MoTaN [P4/nmm, no. 129], Mn<sub>Mo</sub>, substitution level 1/8; DFT-LDA (remark: doubtful: it includes the strain energy of another functional's geometry); substitution energy: 0.23 eV
MoZr<sub>2</sub>HfC<sub>4</sub> [P-1, no. 2], F<sub>C</sub> (next to 2 Hf, 1 Mo and 3 Zr), substitution level 1/16; DFT (PBEsol); substitution energy: -2.91 eV
Ni<sub>2</sub>CaP<sub>2</sub>O<sub>8</sub> [R-3, no. 148], Sr<sub>Ca</sub>, substitution level 1/4; r2SCAN+rVV10; substitution energy: -0.67 eV
Al<sub>2</sub>Fe<sub>3</sub>Si<sub>3</sub> [P-1, no. 2], S<sub>Si</sub> (11-fold site), substitution level 1/12; r2SCAN meta-GGA; substitution energy: 1.51 eV
SnSi<sub>7</sub>C<sub>8</sub> [C2, no. 5], B<sub>C</sub> (site 1 of 4), substitution level 1/24; r2SCAN+D3(BJ)-ATM (remark: doubtful: the cell isn't fully relaxed); substitution energy: 2.31 eV
δ′-Ti<sub>2</sub>N, Si<sub>Ti</sub>, substitution level 1/20; r2SCAN meta-GGA; substitution energy: 3.21 eV
Cd<sub>7</sub>MgSSe<sub>7</sub> [P3m1, no. 156], Al<sub>Cd</sub> (site 6 of 7), substitution level 1/21; HSE06 hybrid DFT (remark: doubtful: it includes the strain energy of another functional's geometry); substitution energy: 0.55 eV
BaSrSn2Se4 [#10], P_Se (next to 1 Ba, 3 Sn and 2 Sr), 1 out of 16; AM05 (remark: doubtful: it includes the strain energy of another functional's geometry); substitution energy: 1.97 eV
ScTe [P6<sub>3</sub>/mmc, no. 194], Mn<sub>Sc</sub>, substitution level 1/16; r2SCAN+rVV10; substitution energy: 1.73 eV
Ru<sub>6</sub>Nb<sub>7</sub>B<sub>8</sub> [P6/m, no. 175], Al<sub>B</sub> (6-fold site), substitution level 1/16; MACE-MPA-0 (machine-learned potential); substitution energy: 1.13 eV
Co<sub>4</sub>TaZr [F-43m, no. 216], Ir<sub>Co</sub>, substitution level 1/16; AM05 (remark: doubtful: it includes the strain energy of another functional's geometry); substitution energy: -0.46 eV
4H-SnS2 [P63mc], Te substituting for S (site 2 of 2), 1 in 16; DFT-LDA (remark: doubtful: it includes the strain energy of another functional's geometry); substitution energy: 0.98 eV
InCu [C2/m, no. 12], Hg<sub>In</sub> (next to 6 Cu and 6 In), substitution level 1/15; PET-OMAD-S (machine-learned potential); substitution energy: -0.08 eV
K2NiF4-type ZrBa<sub>2</sub>O<sub>4</sub>, Sr<sub>Ba</sub>, substitution level 1/10; HSE06 hybrid DFT (remark: doubtful: it includes the strain energy of another functional's geometry); substitution energy: 0.09 eV
SnNi<sub>2</sub>Sc<sub>5</sub> [Fmmm, no. 69], Pd<sub>Ni</sub>, substitution level 1/8; DFT (PBEsol); substitution energy: -0.74 eV
CdSiP<sub>2</sub> [I-42d, no. 122], Sb<sub>Cd</sub>, substitution level 1/8; DFT-LDA (remark: doubtful: it includes the strain energy of another functional's geometry); substitution energy: 2.42 eV